DFT results

When the band of the Si-O stretch of OH bonded to Si (mixed with the bend of OH bonded to Si; motion of the slab's own bonds; 5 modes per cell) at the reacting site before the step O-SiMe3* + ZrCl4 → O-ZrCl3* + SiMe3Cl (earlier: SiMe3(NMe2) binds at O-H and loses NMe2 as HNMe2) on (101)-oriented alpha-cristobalite SiO2 with 4.9 Q3 Si-OH surface sites per nm² (1.6 nm² per periodic cell) is calculated with r²SCAN+rVV10 (remark: such values missed their lab check in r2SCAN+rVV10), the harmonic wavenumber of the band's lowest mode is 894 cm-1 and the harmonic wavenumber of the band's highest mode is 976 cm-1.
When the band of the C-H stretch of CH3 bonded to N (the higher in wavenumber of 2 such; 4 modes per cell) at the reacting site after the step Hf(NMe2)4 → Hf(NMe2)3* + NMe2* on clean Ir(111) surface (1.0 nm² per periodic cell) is calculated with r²SCAN+rVV10 (remark: such values missed their lab check in r2SCAN+rVV10; the product may have lower forms), the harmonic wavenumber of the band's lowest mode is 2982 cm-1 and the harmonic wavenumber of the band's highest mode is 2993 cm-1.
When the band of the Si-H stretch of SiH bonded to three Si (4 modes per cell) beside the reacting site before the step BCl3(g) → BCl2* + Cl* (at two bonded surface atoms (bare Si and bare Si)) on H-terminated Si(110) (apart from the reaction site) (1.3 nm² per periodic cell) is calculated with r²SCAN+rVV10, the harmonic wavenumber of the band's lowest mode is 2138 cm-1 and the harmonic wavenumber of the band's highest mode is 2157 cm-1.